Relaxed structures from a DFT study of Ge on Si's site at the perfect 60° dislocation in Si (Fd-3m)

They can include metastable forms and reference structures, such as a clean host or a free molecule. Learned potentials proposed many of the starting structures, and made any amorphous part.

The defect in the dipole's cell (GeSi575, charge -2), relaxed in r2SCAN:
576
Lattice="18.2425 -18.9558 -1.0481 21.6862 18.9558 0.6063 0 0 15.3992" pbc="T T T"
Si 23.826 -0.399 -0.181
Si 25.965 0.448 -0.191
Si 17.621 -2.764 -0.062
Si 19.84 -16.2 0.007
Si 22.116 -15.392 0.02
Si 20.05 -6.721 0.05
Si 22.261 -5.923 0.048
Si 15.471 -3.6 0.006
Si 22.106 -3.558 -0.034
Si 24.315 -2.736 -0.014
Si 15.509 -15.441 0.064
Si 15.654 -13.089 0.132
Si 22.285 -13.028 0.07
Si 17.857 -12.252 0.086
Si 24.553 -12.265 0.11
Si 17.896 -9.893 0.105
Si 24.597 -9.874 0.108
Si 20.106 -9.084 0.08
Si 13.495 -6.836 0.144
Si 26.841 -6.655 0.122
Si 15.638 -5.953 0.085
Ge 29.107 -3.299 0.137
Si 11.284 -3.178 0.142
Si 13.542 -9.155 0.173
Si 26.849 -9.078 0.167
Si 29.096 -5.796 0.186
Si 11.342 -9.885 0.34
Si 10.878 -0.929 0.328
Si 31.584 -2.628 0.352
Si 32.257 -0.322 0.446
Si 9.117 -6.138 0.48
Si 38.799 -0.435 0.509
Si 34.529 0.392 0.514
Si 6.899 -6.776 0.602
Si 9.126 -3.851 0.587
Si 34.976 2.725 0.726
Si 4.961 -2.734 0.753
Si 30.808 3.84 0.893
Si 33.035 6.763 0.877
Si 5.415 -0.4 0.966
Si 7.69 0.318 1.034
Si 1.136 0.42 0.97
Si 30.817 6.127 0.999
Si 8.397 2.624 1.132
Si 28.592 9.873 1.14
Si 29.058 0.914 1.153
Si 28.651 3.163 1.339
Si 10.836 3.289 1.341
Si 10.841 5.743 1.296
Si 26.44 6.823 1.337
Si 13.084 9.054 1.314
Si 26.392 9.142 1.307
Si 24.281 13.076 1.347
Si 17.674 5.906 1.433
Si 24.297 5.94 1.396
Si 13.091 6.63 1.359
Si 19.886 6.705 1.432
Si 19.829 9.067 1.401
Si 15.336 9.853 1.374
Si 22.038 9.879 1.376
Si 15.382 12.245 1.371
Si 22.078 12.238 1.394
Si 17.65 13.011 1.411
Si 24.428 15.429 1.415
Si 15.62 2.72 1.495
Si 22.314 2.748 1.543
Si 17.829 3.541 1.515
Si 24.463 3.587 1.477
Si 17.821 15.375 1.461
Si 20.096 16.185 1.473
Si 13.969 -0.461 1.673
Si 20.54 -0.413 1.727
Si 16.109 0.384 1.662
Si 22.717 0.406 1.736
Si 27.188 -0.283 1.761
Si 18.777 -15.397 1.944
Si 18.753 -3.569 1.88
Si 25.541 -3.495 1.948
Si 14.367 -2.811 1.925
Si 20.938 -2.761 1.869
Si 16.548 -16.248 1.968
Si 18.946 -13.039 2.001
Si 21.18 -12.231 1.996
Si 21.227 -9.866 2.005
Si 16.799 -9.101 2.035
Si 23.463 -9.075 2.022
Si 16.736 -6.747 2.011
Si 23.423 -6.696 1.985
Si 18.921 -5.929 1.967
Si 25.657 -5.88 2.023
Si 12.352 -3.907 2.046
Si 27.77 -2.594 2.028
Si 14.59 -12.27 2.065
Si 14.616 -9.932 2.094
Si 27.975 -9.923 2.111
Si 30.229 -6.634 2.139
Si 12.429 -6.19 2.121
Si 32.512 -5.89 2.244
Si 10.236 -9.163 2.304
Si 32.648 -3.506 2.289
Si 34.984 -2.772 2.349
Si 31.184 0.706 2.266
Si 10.221 -6.862 2.365
Si 35.518 -0.446 2.436
Si 8.105 -2.944 2.547
Si 37.777 0.374 2.454
Si 5.849 -5.952 2.551
Si 5.913 -3.623 2.647
Si 33.977 3.603 2.668
Si 10.832 -0.897 2.774
Si 31.768 2.933 2.758
Si 34.068 5.935 2.772
Si 2.179 -0.393 2.896
Si 4.459 0.419 2.935
Si 8.552 -0.661 2.955
Si 4.959 2.75 2.993
Si 29.722 6.829 2.975
Si 29.695 9.134 3.035
Si 7.299 3.473 3.059
Si 7.425 5.861 3.092
Si 27.554 6.052 3.243
Si 9.709 6.6 3.197
Si 11.961 9.894 3.223
Si 25.301 9.943 3.226
Si 12.144 2.622 3.321
Si 14.282 5.87 3.306
Si 16.516 6.684 3.345
Si 23.19 6.73 3.32
Si 16.475 9.062 3.309
Si 23.13 9.085 3.294
Si 18.711 9.852 3.325
Si 18.758 12.218 3.334
Si 25.327 12.271 3.258
Si 20.993 13.027 3.33
Si 25.564 2.804 3.421
Si 14.392 3.488 3.384
Si 21.177 3.557 3.448
Si 27.654 3.726 3.371
Si 21.007 5.915 3.364
Si 21.167 15.385 3.388
Si 23.403 16.229 3.37
Si 12.68 0.302 3.499
Si 18.994 2.745 3.462
Si 17.219 -0.426 3.63
Si 19.384 0.398 3.623
Si 23.93 -0.388 3.684
Si 26.096 0.496 3.689
Si 22.106 -3.552 3.817
Si 17.629 -2.769 3.795
Si 24.32 -2.737 3.841
Si 19.842 -16.196 3.858
Si 15.491 -15.441 3.9
Si 22.114 -15.383 3.869
Si 22.285 -13.021 3.919
Si 17.855 -12.254 3.934
Si 20.106 -9.083 3.929
Si 20.051 -6.719 3.896
Si 15.637 -5.96 3.941
Si 22.264 -5.919 3.896
Si 15.482 -3.605 3.851
Si 11.207 -2.998 3.856
Si 15.647 -13.086 3.97
Si 24.553 -12.258 3.958
Si 17.895 -9.894 3.953
Si 24.599 -9.868 3.956
Si 26.851 -9.073 4.016
Si 13.508 -6.876 4.048
Si 26.841 -6.649 3.971
Si 29.088 -5.763 4.03
Si 29.082 -3.311 3.988
Si 13.546 -9.187 4.052
Si 11.339 -9.909 4.196
Si 31.507 -2.644 4.188
Si 32.075 -0.31 4.207
Si 9.126 -6.093 4.318
Si 34.42 0.398 4.323
Si 6.909 -6.749 4.444
Si 9.118 -3.792 4.411
Si 38.812 -0.442 4.365
Si 4.986 -2.736 4.62
Si 34.948 2.722 4.559
Si 33.025 6.737 4.735
Si 1.125 0.427 4.815
Si 30.816 3.781 4.768
Si 5.516 -0.413 4.858
Si 30.809 6.081 4.861
Si 7.86 0.296 4.972
Si 8.429 2.629 4.993
Si 28.595 9.897 4.984
Si 26.427 6.862 5.132
Si 26.389 9.174 5.127
Si 10.85 3.296 5.199
Si 10.846 5.746 5.15
Si 24.298 5.947 5.241
Si 13.094 6.629 5.212
Si 13.085 9.052 5.168
Si 15.337 9.851 5.226
Si 22.039 9.879 5.227
Si 15.383 12.24 5.224
Si 22.079 12.239 5.246
Si 24.287 13.072 5.209
Si 15.609 2.721 5.343
Si 28.728 2.985 5.324
Si 24.452 3.593 5.332
Si 17.671 5.902 5.285
Si 19.884 6.702 5.285
Si 19.829 9.067 5.252
Si 17.651 13.005 5.262
Si 17.825 15.367 5.314
Si 24.444 15.427 5.28
Si 20.095 16.181 5.323
Si 22.306 2.754 5.387
Si 17.825 3.536 5.366
Si 13.836 -0.505 5.496
Si 16.005 0.372 5.497
Si 20.552 -0.414 5.558
Si 22.716 0.411 5.551
Si 18.756 -3.573 5.734
Si 20.939 -2.761 5.72
Si 27.254 -0.316 5.682
Si 16.532 -16.244 5.81
Si 18.768 -15.401 5.792
Si 21.177 -12.234 5.847
Si 23.419 -6.701 5.836
Si 18.928 -5.931 5.818
Si 12.28 -3.739 5.809
Si 25.542 -3.505 5.797
Si 14.369 -2.814 5.762
Si 18.941 -13.042 5.85
Si 14.607 -12.285 5.921
Si 21.224 -9.868 5.855
Si 16.804 -9.099 5.886
Si 23.461 -9.079 5.872
Si 16.745 -6.745 5.861
Si 12.381 -6.065 5.938
Si 25.653 -5.888 5.875
Si 27.79 -2.638 5.863
Si 14.633 -9.957 5.954
Si 27.976 -9.917 5.961
Si 30.226 -6.617 5.984
Si 10.239 -9.145 6.144
Si 32.51 -5.878 6.089
Si 32.636 -3.489 6.122
Si 10.213 -6.841 6.204
Si 34.976 -2.765 6.188
Si 35.476 -0.434 6.245
Si 31.382 0.647 6.224
Si 37.755 0.378 6.283
Si 5.866 -5.948 6.407
Si 8.166 -2.944 6.421
Si 29.103 0.883 6.406
Si 5.958 -3.615 6.511
Si 34.02 3.61 6.532
Si 31.829 2.931 6.632
Si 34.085 5.939 6.628
Si 2.16 -0.389 6.726
Si 4.419 0.432 6.745
Si 4.96 2.756 6.834
Si 29.713 6.85 6.814
Si 8.753 -0.719 6.913
Si 7.299 3.489 6.899
Si 7.424 5.873 6.937
Si 29.698 9.151 6.875
Si 9.709 6.608 7.046
Si 27.583 3.894 7.135
Si 27.506 6.177 7.059
Si 23.135 9.088 7.145
Si 11.96 9.905 7.07
Si 25.319 9.918 7.086
Si 25.345 12.257 7.114
Si 12.147 2.591 7.18
Si 14.388 3.477 7.238
Si 14.279 5.862 7.159
Si 21.015 5.913 7.214
Si 16.512 6.679 7.196
Si 23.198 6.734 7.17
Si 16.472 9.057 7.159
Si 18.708 9.849 7.176
Si 18.755 12.215 7.185
Si 20.988 13.024 7.18
Si 21.159 15.382 7.237
Si 23.388 16.234 7.212
Si 18.997 2.745 7.312
Si 25.568 2.798 7.256
Si 21.181 3.553 7.302
Si 17.218 -0.422 7.445
Si 12.743 0.275 7.425
Si 23.827 -0.399 7.518
Si 19.395 0.397 7.454
Si 25.966 0.447 7.508
Si 17.62 -2.764 7.638
Si 19.841 -16.2 7.706
Si 22.116 -15.391 7.719
Si 20.049 -6.722 7.749
Si 22.261 -5.923 7.748
Si 15.47 -3.6 7.705
Si 22.105 -3.558 7.666
Si 24.314 -2.737 7.686
Si 15.506 -15.443 7.763
Si 15.653 -13.09 7.832
Si 22.286 -13.027 7.769
Si 17.857 -12.253 7.786
Si 24.554 -12.262 7.81
Si 17.896 -9.893 7.804
Si 24.599 -9.87 7.807
Si 20.106 -9.084 7.78
Si 13.495 -6.836 7.843
Si 26.845 -6.647 7.822
Si 15.637 -5.953 7.785
Si 29.098 -3.305 7.84
Si 11.284 -3.178 7.842
Si 13.542 -9.155 7.873
Si 26.852 -9.072 7.867
Si 29.094 -5.76 7.885
Si 11.342 -9.885 8.04
Si 31.538 -2.639 8.049
Si 10.878 -0.93 8.028
Si 32.244 -0.332 8.145
Si 9.117 -6.138 8.18
Si 38.799 -0.435 8.209
Si 34.52 0.387 8.213
Si 6.9 -6.776 8.302
Si 9.127 -3.851 8.287
Si 34.973 2.721 8.425
Si 4.962 -2.734 8.453
Si 30.808 3.839 8.593
Si 33.035 6.764 8.576
Si 5.415 -0.4 8.666
Si 7.691 0.318 8.734
Si 1.136 0.42 8.67
Si 30.817 6.127 8.698
Si 8.397 2.624 8.831
Si 28.592 9.873 8.839
Si 29.057 0.916 8.853
Si 28.651 3.165 9.038
Si 10.836 3.29 9.04
Si 10.841 5.743 8.995
Si 26.44 6.823 9.037
Si 13.083 9.055 9.014
Si 26.392 9.142 9.007
Si 24.282 13.076 9.047
Si 17.674 5.906 9.133
Si 24.297 5.94 9.095
Si 13.091 6.631 9.059
Si 19.886 6.705 9.132
Si 19.829 9.067 9.1
Si 15.336 9.854 9.073
Si 22.038 9.879 9.076
Si 15.381 12.246 9.07
Si 22.078 12.237 9.094
Si 17.649 13.011 9.111
Si 24.429 15.428 9.115
Si 15.62 2.72 9.195
Si 22.314 2.748 9.243
Si 17.829 3.541 9.215
Si 24.463 3.588 9.174
Si 17.819 15.376 9.16
Si 20.094 16.185 9.173
Si 13.969 -0.461 9.373
Si 20.539 -0.413 9.427
Si 16.109 0.383 9.362
Si 22.717 0.406 9.434
Si 27.192 -0.289 9.455
Si 18.777 -15.397 9.643
Si 18.751 -3.57 9.579
Si 25.546 -3.495 9.643
Si 14.367 -2.811 9.625
Si 20.936 -2.761 9.567
Si 16.547 -16.249 9.667
Si 18.946 -13.039 9.7
Si 21.18 -12.231 9.695
Si 21.227 -9.866 9.705
Si 16.799 -9.101 9.735
Si 23.463 -9.075 9.722
Si 16.736 -6.748 9.71
Si 23.423 -6.696 9.685
Si 18.92 -5.929 9.666
Si 25.656 -5.88 9.722
Si 12.352 -3.907 9.746
Si 27.788 -2.606 9.696
Si 14.589 -12.271 9.765
Si 14.615 -9.932 9.793
Si 27.975 -9.922 9.81
Si 30.226 -6.625 9.835
Si 12.429 -6.19 9.821
Si 32.511 -5.889 9.943
Si 10.236 -9.163 10.004
Si 32.636 -3.505 9.982
Si 34.976 -2.771 10.046
Si 31.182 0.706 9.966
Si 10.221 -6.862 10.065
Si 35.515 -0.447 10.134
Si 8.105 -2.944 10.247
Si 37.775 0.374 10.153
Si 5.849 -5.952 10.251
Si 5.914 -3.623 10.346
Si 33.977 3.602 10.367
Si 10.832 -0.897 10.474
Si 31.768 2.932 10.458
Si 34.068 5.935 10.472
Si 2.18 -0.393 10.595
Si 4.46 0.419 10.634
Si 8.553 -0.661 10.655
Si 4.96 2.75 10.692
Si 29.722 6.83 10.675
Si 29.695 9.134 10.735
Si 7.299 3.473 10.758
Si 7.425 5.862 10.791
Si 27.554 6.052 10.942
Si 9.709 6.601 10.896
Si 11.96 9.899 10.92
Si 25.301 9.943 10.926
Si 12.144 2.622 11.021
Si 14.283 5.87 11.004
Si 16.516 6.684 11.045
Si 23.19 6.73 11.019
Si 16.475 9.062 11.008
Si 23.13 9.085 10.994
Si 18.711 9.852 11.025
Si 18.758 12.218 11.033
Si 25.327 12.271 10.958
Si 20.993 13.027 11.029
Si 25.564 2.804 11.116
Si 14.392 3.488 11.083
Si 21.177 3.557 11.148
Si 27.655 3.726 11.071
Si 21.007 5.915 11.063
Si 21.168 15.385 11.086
Si 23.403 16.229 11.069
Si 12.681 0.302 11.199
Si 18.994 2.745 11.162
Si 17.219 -0.426 11.33
Si 19.384 0.398 11.323
Si 23.929 -0.388 11.382
Si 26.095 0.496 11.381
Si 22.106 -3.553 11.512
Si 17.629 -2.769 11.495
Si 24.32 -2.737 11.534
Si 19.842 -16.196 11.557
Si 15.491 -15.441 11.599
Si 22.114 -15.383 11.569
Si 22.285 -13.021 11.618
Si 17.855 -12.254 11.633
Si 20.106 -9.083 11.628
Si 20.051 -6.719 11.596
Si 15.637 -5.96 11.64
Si 22.264 -5.92 11.596
Si 15.482 -3.605 11.55
Si 11.207 -2.998 11.556
Si 15.647 -13.086 11.67
Si 24.552 -12.258 11.657
Si 17.895 -9.894 11.653
Si 24.599 -9.868 11.655
Si 26.851 -9.073 11.715
Si 13.508 -6.876 11.748
Si 26.841 -6.649 11.67
Si 29.088 -5.763 11.731
Si 29.083 -3.312 11.674
Si 13.546 -9.187 11.752
Si 11.339 -9.909 11.895
Si 31.506 -2.644 11.889
Si 32.074 -0.31 11.907
Si 9.126 -6.093 12.018
Si 34.42 0.398 12.022
Si 6.909 -6.749 12.144
Si 9.118 -3.792 12.111
Si 38.812 -0.442 12.063
Si 4.986 -2.736 12.32
Si 34.948 2.722 12.258
Si 33.025 6.736 12.435
Si 1.125 0.427 12.514
Si 30.815 3.78 12.468
Si 5.516 -0.412 12.557
Si 30.808 6.081 12.561
Si 7.86 0.296 12.672
Si 8.429 2.63 12.692
Si 28.595 9.897 12.683
Si 10.846 5.746 12.849
Si 26.427 6.862 12.832
Si 26.389 9.174 12.827
Si 10.85 3.296 12.899
Si 24.298 5.946 12.94
Si 13.094 6.629 12.909
Si 13.085 9.051 12.863
Si 15.336 9.851 12.925
Si 22.039 9.878 12.927
Si 15.383 12.241 12.923
Si 22.079 12.239 12.946
Si 24.287 13.072 12.908
Si 15.609 2.721 13.042
Si 28.728 2.984 13.025
Si 24.453 3.591 13.03
Si 17.671 5.902 12.984
Si 19.884 6.702 12.985
Si 19.829 9.066 12.952
Si 17.651 13.005 12.961
Si 17.826 15.367 13.008
Si 24.444 15.427 12.979
Si 20.095 16.181 13.02
Si 22.306 2.754 13.086
Si 17.826 3.536 13.066
Si 13.836 -0.505 13.196
Si 16.005 0.372 13.197
Si 20.552 -0.414 13.257
Si 22.716 0.411 13.25
Si 18.758 -3.573 13.433
Si 20.941 -2.761 13.419
Si 27.249 -0.308 13.374
Si 16.533 -16.244 13.509
Si 18.769 -15.401 13.491
Si 18.941 -13.042 13.55
Si 21.177 -12.235 13.546
Si 23.419 -6.701 13.536
Si 18.929 -5.931 13.517
Si 12.28 -3.74 13.509
Si 25.535 -3.505 13.491
Si 14.369 -2.814 13.462
Si 27.77 -2.626 13.527
Si 14.607 -12.284 13.621
Si 21.224 -9.868 13.555
Si 16.805 -9.099 13.585
Si 23.46 -9.08 13.572
Si 16.745 -6.745 13.561
Si 12.381 -6.065 13.637
Si 25.653 -5.889 13.575
Si 14.633 -9.957 13.653
Si 27.976 -9.918 13.66
Si 30.229 -6.626 13.68
Si 10.239 -9.145 13.844
Si 32.512 -5.879 13.789
Si 32.647 -3.49 13.817
Si 10.213 -6.841 13.904
Si 34.984 -2.766 13.884
Si 35.478 -0.434 13.943
Si 31.383 0.647 13.924
Si 37.757 0.378 13.982
Si 5.866 -5.948 14.106
Si 8.166 -2.944 14.121
Si 29.103 0.881 14.107
Si 5.957 -3.615 14.211
Si 34.02 3.61 14.232
Si 31.829 2.932 14.332
Si 34.085 5.939 14.327
Si 2.159 -0.389 14.425
Si 4.419 0.432 14.444
Si 4.959 2.756 14.534
Si 29.713 6.85 14.514
Si 8.753 -0.719 14.613
Si 7.299 3.489 14.599
Si 7.424 5.872 14.637
Si 29.698 9.151 14.575
Si 9.709 6.607 14.745
Si 27.583 3.894 14.835
Si 27.506 6.177 14.759
Si 23.135 9.087 14.845
Si 11.962 9.899 14.767
Si 25.319 9.918 14.786
Si 25.345 12.257 14.813
Si 12.147 2.591 14.88
Si 14.388 3.478 14.937
Si 14.279 5.862 14.857
Si 21.015 5.913 14.914
Si 16.512 6.679 14.895
Si 23.199 6.733 14.87
Si 16.472 9.057 14.858
Si 18.708 9.849 14.875
Si 18.755 12.215 14.884
Si 20.988 13.024 14.879
Si 21.159 15.382 14.935
Si 23.387 16.234 14.911
Si 18.997 2.745 15.012
Si 25.568 2.799 14.956
Si 21.182 3.553 15.001
Si 17.218 -0.421 15.145
Si 12.743 0.275 15.125
Si 19.396 0.397 15.153
